First-principles data

harmonic transition-state theory on RPBE//rev-vdW-DF2 gives RhCl(PF3)* → Rh(PF3)* + Cl* on Rh(100) (remark: a ligand is bound by another atom than usual) a base-10 logarithm of the per-site reverse rate constant in s⁻¹ at 300 °C and unit coverages of 12.7. harmonic transition-state theory on RPBE//rev-vdW-DF2 gives H2* → 2 H* on the (110) facet of CoAl, Al/Co-terminated and precovered with 7.7 CH3 per nm² (surface cell area 0.91 nm²) a base-10 logarithm of the per-site reverse rate constant in s⁻¹ at 300 °C and unit coverages of -4.3 and a log10 of the reactive sticking probability at 300 °C, assuming no blocking by the layer of -14.7. harmonic transition-state theory on optB88-vdW//rev-vdW-DF2 predicts that the reaction SiHCH2CHCH2* → CH2CHCH2* + SiH* on Co/Si-terminated CoSi2(110) (remark: the same calculation in rev-vdW-DF2 missed its lab check on barriers) has a base-10 logarithm of the per-site reverse rate constant in s⁻¹ at 300 °C and unit coverages of 5.6. harmonic transition-state theory on rev-vdW-DF2 gives the reaction Al(CH3)(Cp)* → Al(CH3)* + (Cp)* on Al-terminated NiAl(100) (remark: this method missed its lab check on barriers; no saddle, as the path falls straight to the products) a base-10 logarithm of the per-site reverse rate constant in s⁻¹ at 300 °C and unit coverages of 2.0. harmonic transition-state theory on r2SCAN+rVV10//rev-vdW-DF2 gives NiCl2(ads) → NiCl(ads) + Cl(ads) on NiSi2(111) (Si termination, H precoverage 7.8 nm⁻²) (surface cell area 1.15 nm²) (remark: the same calculation in rev-vdW-DF2 missed its lab check on clean surfaces' barriers; an adsorbed state may be short-lived; the layer rearranges into a higher form than its reference, and a lower one may exist) a base-10 logarithm of the per-site reverse rate constant in s⁻¹ at 300 °C and unit coverages of 5.5. harmonic transition-state theory on rev-vdW-DF2 predicts that the reaction H2* → 2 H* on Ru(0001) precovered with 3.1 Me-amd per nm² (1.59 nm² cell, Me-amd: N,N'-dimethylacetamidinate) (remark: this method missed its lab check on clean surfaces' barriers; no saddle was found on the path) has a base-10 logarithm of the per-site reverse rate constant in s⁻¹ at 300 °C and unit coverages of 6.2 and a log10 of the reactive sticking probability at 300 °C, assuming no blocking by the layer of 0.0. harmonic transition-state theory on RPBE//rev-vdW-DF2 gives the elementary step Si2H6* → SiH3SiH2* + H* on CoSi(100) (Co/Si termination, Cl precoverage 8.5 nm⁻²) (surface cell area 1.17 nm²) (remark: the surface itself rearranges; the layer rearranges into a higher form than its reference, and a lower one may exist) a base-10 logarithm of the per-site reverse rate constant in s⁻¹ at 300 °C and unit coverages of 13.1. harmonic transition-state theory on rev-vdW-DF2 gives the reaction ScCp2Cl* → Sc(cyclo[CCHCHCHCH])CpCl* + H* on Al/Sc-terminated Al3Sc(111) (remark: this method missed its lab check on barriers; an adsorbate's ring lies on the surface, and has nearly left its metal) a base-10 logarithm of the per-site reverse rate constant in s⁻¹ at 300 °C and unit coverages of -0.1. harmonic transition-state theory on optB88-vdW//rev-vdW-DF2 gives the reaction Pt(CH3)3(Cp)* → Pt(CH2)(CH3)2(Cp)* + H* on Pt(111) (remark: the same calculation in rev-vdW-DF2 missed its lab check on barriers; an adsorbate's ring lies on the surface, and has nearly left its metal) a base-10 logarithm of the per-site reverse rate constant in s⁻¹ at 300 °C and unit coverages of -5.8. harmonic transition-state theory on optB88-vdW//rev-vdW-DF2 gives the reaction Rh(CH2CHCH2)* → Rh* + CH2CHCH2* on Al/Rh-terminated RhAl(110) precovered with 3.0 Cl per nm² (surface cell area 1.01 nm²) (remark: the same calculation in rev-vdW-DF2 missed its lab check on clean surfaces' barriers; DFT didn't follow the whole path) a base-10 logarithm of the per-site reverse rate constant in s⁻¹ at 300 °C and unit coverages of 6.1. harmonic transition-state theory on rev-vdW-DF2 predicts that the reaction C2* → 2 C* on Ru/Si-terminated CsCl-type RuSi(110) precovered with 12.3 Si per nm² (surface cell area 0.97 nm²) (remark: this method missed its lab check on clean surfaces' barriers; the saddle has no imaginary mode on a rigid slab) has a base-10 logarithm of the per-site reverse rate constant in s⁻¹ at 300 °C and unit coverages of 1.0. harmonic transition-state theory on optB88-vdW//rev-vdW-DF2 gives the splitting of adsorbed SiF2I2 into adsorbed SiFI2 and one fluorine adatom on the silicon-terminated (210) face of HfSi (axis lengths b < c < a) (remark: the same calculation in rev-vdW-DF2 missed its lab check on barriers; it probably has a faster way to split) a base-10 logarithm of the per-site reverse rate constant in s⁻¹ at 300 °C and unit coverages of -1.6 and a log10 of the reactive sticking coefficient at 300 °C of 0.0. harmonic transition-state theory on rev-vdW-DF2 gives the reaction Al(C2H5)* → Al* + C2H5* on Al-terminated Al3Ti(110) precovered with 10.7 C per nm² (surface cell area 1.4 nm²) (remark: this method missed its lab check on clean surfaces' barriers; the surface itself rearranges; the layer rearranges into a lower form than its reference; the layer has a lower arrangement that the search missed; may include a further rebuilding of the surface) a base-10 logarithm of the per-site reverse rate constant in s⁻¹ at 300 °C and unit coverages of 4.3. harmonic transition-state theory on RPBE//rev-vdW-DF2 gives the reaction NH3* + O* → NH2* + OH* on Ir(100) a base-10 logarithm of the per-site reverse rate constant in s⁻¹ at 300 °C and unit coverages of 6.5. harmonic transition-state theory on RPBE//rev-vdW-DF2 gives the reaction Ti(CH3CH(CH3)O)(NH3)* → Ti(CH3CH(CH3)OH)(NH2)* on N/Ti-terminated TiN(100) a log10(k_rev/s⁻¹) at 300 °C of 10.4. harmonic transition-state theory on r2SCAN+rVV10//rev-vdW-DF2 gives the reaction Ru(chd)* → Ru(cyclo[CH2CHCHCHCHCH])* + H* on Al/Ru-terminated RuAl(110) (chd: 1,3-cyclohexadiene) (remark: the same calculation in rev-vdW-DF2 missed its lab check on barriers; an adsorbate's ring lies on the surface, and has nearly left its metal; the barrier may be too low, as DFT didn't follow the whole path; the slab's lower magnetic state isn't used) a base-10 logarithm of the per-site reverse rate constant in s⁻¹ at 300 °C and unit coverages of 3.4. harmonic transition-state theory on optB88-vdW//rev-vdW-DF2 predicts that the reaction Ni(cyclo[C(CHCH3)CHCHCHCH])* → Ni* + cyclo[C(CHCH3)CHCHCHCH]* on Ni/Si-terminated NiSi(010) (axes b < a < c) (remark: the same calculation in rev-vdW-DF2 missed its lab check on barriers; the barrier may be far too high, as the path may not begin at the reactant's lowest pose; the path may not begin at the reactant's pose) has a base-10 logarithm of the per-site reverse rate constant in s⁻¹ at 300 °C and unit coverages of 2.2. harmonic transition-state theory on r2SCAN+rVV10//rev-vdW-DF2 gives the surface reaction Si2Cl6* → SiCl2SiCl3* + Cl* over IrSi(011), Si-terminated, axes b < a < c, with a preadsorbed P density of 10.2 per nm² (surface cell area 1.57 nm²) (remark: the same calculation in rev-vdW-DF2 missed its lab check on clean surfaces' barriers; the surface itself rearranges; the layer rearranges into a higher form than its reference, and a lower one may exist; an adsorbed state may be short-lived; the saddle has no imaginary mode on a rigid slab; DFT didn't follow the whole path) a base-10 logarithm of the per-site reverse rate constant in s⁻¹ at 300 °C and unit coverages of 8.7. harmonic transition-state theory on r2SCAN+rVV10//rev-vdW-DF2 gives the reaction Mo(C6H6)2(NH3)* → Mo(C6H6)(NH3)* + C6H6* on Mo/N-terminated β-Mo2N(001) (remark: the same calculation in rev-vdW-DF2 missed its lab check on barriers; an adsorbate's ring lies on the surface, and has nearly left its metal; close to its periodic image, so may depend on the cell's size) a base-10 logarithm of the per-site reverse rate constant in s⁻¹ at 300 °C and unit coverages of 2.9. harmonic transition-state theory on optB88-vdW//rev-vdW-DF2 gives the reaction NH3* → NH2* + H* on Mo(321) precovered with 2.4 (Cp) per nm² (1.67 nm² cell) (remark: the same calculation in rev-vdW-DF2 missed its lab check on clean surfaces' barriers; the layer rearranges into a lower form than its reference; the layer has a lower arrangement that the search missed) a base-10 logarithm of the per-site reverse rate constant in s⁻¹ at 300 °C and unit coverages of -5.4. harmonic transition-state theory on optB88-vdW//rev-vdW-DF2 gives the loss of the CH3N(CH3)CH2C(CH3)O ligand from Ni(CH3N(CH3)CH2C(CH3)O)* to give Ni* + CH3N(CH3)CH2C(CH3)O* on the Al termination of Ni2Al3(10-11) (remark: the same calculation in rev-vdW-DF2 missed its lab check on barriers; the saddle has no imaginary mode on a rigid slab; a lower minimum than the products' lies just after the saddle; an earlier saddle may be higher) a base-10 logarithm of the per-site reverse rate constant in s⁻¹ at 300 °C and unit coverages of 2.9. harmonic transition-state theory on optB88-vdW//rev-vdW-DF2 gives HCHO* dissociation to CH2* + O* on the Ti5Si3(0001) surface exposing both Si and Ti (remark: the same calculation in rev-vdW-DF2 missed its lab check on barriers; the program warned about an electronic state; an adsorbed atom has sunk below the surface) a base-10 logarithm of the per-site reverse rate constant in s⁻¹ at 300 °C and unit coverages of -16.7. harmonic transition-state theory on r2SCAN+rVV10//rev-vdW-DF2 predicts that the reaction HfCp2(NH)* → HfCp2* + NH* on Hf/N-terminated HfN(100) (remark: the same calculation in rev-vdW-DF2 missed its lab check on barriers; the barrier may be far too high, as the path may not begin at the reactant's lowest pose) has a base-10 logarithm of the per-site reverse rate constant in s⁻¹ at 300 °C and unit coverages of 6.9. harmonic transition-state theory on optB88-vdW//rev-vdW-DF2 gives cleavage of Si3H8* into SiH3SiH2SiH2* + H* on a tetragonal MoSi2(112) slab terminated by Si and pre-covered by 1.8 C6H6 per nm² (surface cell area 1.65 nm²) (remark: the same calculation in rev-vdW-DF2 missed its lab check on clean surfaces' barriers; an adsorbed state may be short-lived) a base-10 logarithm of the per-site reverse rate constant in s⁻¹ at 300 °C and unit coverages of 0.2. harmonic transition-state theory on optB88-vdW//rev-vdW-DF2 gives the CH3CHCH2* → CH2CHCH2* + H* elementary reaction on Si-terminated PtSi ((011) facet, axes b < a < c) with an Si precoverage of 15.8 per nm² (surface cell area 1.58 nm²) (remark: the same calculation in rev-vdW-DF2 missed its lab check on clean surfaces' barriers; the surface itself rearranges; the layer rearranges into a lower form than its reference; an adsorbed state may be short-lived; the barrier may be too high, as the path starts above the reactants' lowest state; the search may have missed a lower arrangement of the layer) a base-10 logarithm of the per-site reverse rate constant in s⁻¹ at 300 °C and unit coverages of -1.4. harmonic transition-state theory on rev-vdW-DF2 gives the reaction HCHO* → HCO* + H* on Al/Cu-terminated θ-CuAl2(101) (remark: this method missed its lab check on barriers; the surface itself rearranges) a base-10 logarithm of the per-site reverse rate constant in s⁻¹ at 300 °C and unit coverages of 8.9. harmonic transition-state theory on r2SCAN+rVV10//rev-vdW-DF2 predicts that the reaction SiHBr2* → SiBr2* + H* on Sc/Si-terminated ScSi(010) (axes c < a < b) (remark: the same calculation in rev-vdW-DF2 missed its lab check on barriers; only an estimate, as no saddle converged) has a base-10 logarithm of the per-site reverse rate constant in s⁻¹ at 300 °C and unit coverages of 8.7. harmonic transition-state theory on r2SCAN+rVV10//rev-vdW-DF2 predicts that adsorbed Al(CH3)3 splitting into adsorbed Al(CH3)2 and adsorbed CH3 on the Al-terminated (110) facet of Al3Ta, precovered with 8.6 CH3O nm⁻² (surface cell area 1.4 nm²) (remark: the same calculation in rev-vdW-DF2 missed its lab check on clean surfaces' barriers; the surface itself rearranges; the layer rearranges into a higher form than its reference, and a lower one may exist; an adsorbed state may be short-lived; the layer has a lower arrangement that the search missed; the saddle has no imaginary mode on a rigid slab; getting through the layer probably has a higher barrier) has a base-10 logarithm of the per-site reverse rate constant in s⁻¹ at 300 °C and unit coverages of -3.6. harmonic transition-state theory on RPBE//rev-vdW-DF2 predicts that surface reaction SiH3CH3* → CH3* + SiH3* over Si-terminated tetragonal WSi2(112) pre-covered by 18.5 W atoms per square nanometre (surface cell area 1.24 nm²) (remark: an adsorbed state may be short-lived; the layer is metastable; only an estimate, as no saddle converged; further bonds break past the saddle) has a base-10 logarithm of the per-site reverse rate constant in s⁻¹ at 300 °C and unit coverages of 4.9. harmonic transition-state theory on r2SCAN+rVV10//rev-vdW-DF2 predicts that the reaction SiH* → H* + Si* on Si-terminated Mo3Si(110) precovered with 14.8 Si per nm² (surface cell area 1.35 nm²) (remark: the same calculation in rev-vdW-DF2 missed its lab check on clean surfaces' barriers; the surface itself rearranges; the layer has a lower arrangement that the search missed) has a base-10 logarithm of the per-site reverse rate constant in s⁻¹ at 300 °C and unit coverages of 7.2. harmonic transition-state theory on r2SCAN+rVV10//rev-vdW-DF2 predicts that AlBrCl3* → AlCl3* + Br* over the clean Al-terminated D023-ZrAl3(110) surface (remark: the same calculation in rev-vdW-DF2 missed its lab check on barriers; no saddle, as the path falls straight to the products; a reactant or product has no intact minimum) has a base-10 logarithm of the per-site reverse rate constant in s⁻¹ at 300 °C and unit coverages of 7.2. harmonic transition-state theory on rev-vdW-DF2 predicts that the elementary step AlH(CH3)2* → Al(CH3)2* + H* on IrAl(110) (Al/Ir termination, Cl precoverage 7.8 nm⁻²) (surface cell area 1.02 nm²) (remark: this method missed its lab check on clean surfaces' barriers; the saddle has no imaginary mode on a rigid slab; the layer rearranges into a higher form than its reference, and a lower one may exist; the saddle is mainly another motion than the bond's breaking) has a base-10 logarithm of the per-site reverse rate constant in s⁻¹ at 300 °C and unit coverages of 6.5.